compound  case  functional  remark  result
CH3CH2CH2CH(ads) → CH3CH2CH2C(ads) + H(ads) on RhAl(110) with mixed Al/Rh termination  -  harmonic transition-state theory on r²SCAN+rVV10//rev-vdW-DF2  the same calculation in rev-vdW-DF2 missed its lab check on barriers  log10 of the forward rate constant in s⁻¹ (200 °C) 7.9; log10 of the forward rate constant in s⁻¹ (300 °C) 8.9; log10 of the forward rate constant in s⁻¹ (400 °C) 9.6; log10 of the backward rate constant in s⁻¹ (300 °C, per site at unit coverages) 5.3
Ti(CH2)Cl3 dissociation into TiCl3 and CH2 on the Al-terminated (110) surface of γ-TiAl  -  harmonic transition-state theory on rev-vdW-DF2  this method missed its lab check on barriers; the saddle has no imaginary mode on a rigid slab  log10 of the forward rate constant in s⁻¹ (200 °C) 9.8; log10 of the forward rate constant in s⁻¹ (300 °C) 10.4; log10 of the forward rate constant in s⁻¹ (400 °C) 10.8; log10 of the backward rate constant in s⁻¹ (300 °C, per site at unit coverages) 7.7
reaction chain-C6* → CCCCC* + C* on Al/Sc-terminated Al3Sc(111)  chain-C6: a chain of bare carbon atoms  harmonic transition-state theory on RPBE//rev-vdW-DF2  the surface itself rearranges  log10 of the forward rate constant in s⁻¹ (200 °C) -5.0; log10 of the forward rate constant in s⁻¹ (300 °C) -1.9; log10 of the forward rate constant in s⁻¹ (400 °C) 0.3
reaction TiCpCl3* + SiCl3* → TiCpCl2* + SiCl4* on Si-terminated TiSi(210) (axes b < c < a)  -  harmonic transition-state theory on rev-vdW-DF2  this method missed its lab check on barriers  log10 of the forward rate constant in s⁻¹ (200 °C, per site at unit coverages) 0.1; log10 of the forward rate constant in s⁻¹ (300 °C, per site at unit coverages) 2.5; log10 of the forward rate constant in s⁻¹ (400 °C, per site at unit coverages) 4.1; log10 of the backward rate constant in s⁻¹ (300 °C, per site at unit coverages) 13.1
F atom transfer from adsorbed AlH3F to the Al-terminated Al3Ta(110) surface, leaving AlH3*  -  harmonic transition-state theory on RPBE//rev-vdW-DF2  only an estimate, as no saddle converged  log10 of the forward rate constant in s⁻¹ (200 °C) 11.1; log10 of the forward rate constant in s⁻¹ (300 °C) 11.5; log10 of the forward rate constant in s⁻¹ (400 °C) 11.7; log10 of the backward rate constant in s⁻¹ (300 °C, per site at unit coverages) 10.9
the reaction N2H4* → 2 NH2* on Mo(111)  -  harmonic transition-state theory on optB88-vdW//rev-vdW-DF2  the same calculation in rev-vdW-DF2 missed its lab check on barriers  log10 of the forward rate constant in s⁻¹ (200 °C) 11.6; log10 of the forward rate constant in s⁻¹ (300 °C) 11.9; log10 of the forward rate constant in s⁻¹ (400 °C) 12.2; log10 of the backward rate constant in s⁻¹ (300 °C, per site at unit coverages) -14.9; log10 of the reaction probability per collision from the gas (300 °C) 0.0
the reaction CH3CH* + O* → CH2CH* + OH* on Ru(0001)  -  harmonic transition-state theory on rev-vdW-DF2  this method missed its lab check on barriers  log10 of the forward rate constant in s⁻¹ (200 °C, per site at unit coverages) -0.7; log10 of the forward rate constant in s⁻¹ (300 °C, per site at unit coverages) 1.6; log10 of the forward rate constant in s⁻¹ (400 °C, per site at unit coverages) 3.2; log10 of the backward rate constant in s⁻¹ (300 °C, per site at unit coverages) 5.2
cyclo[CH2CH2CH2CH2CH]* → cyclo[CH2CH2CH2CHCH]* + H* on Ir(211)  -  harmonic transition-state theory on RPBE//rev-vdW-DF2  -  log10 of the forward rate constant in s⁻¹ (200 °C) 13.0; log10 of the forward rate constant in s⁻¹ (300 °C) 13.0; log10 of the forward rate constant in s⁻¹ (400 °C) 13.0; log10 of the backward rate constant in s⁻¹ (300 °C, per site at unit coverages) 4.9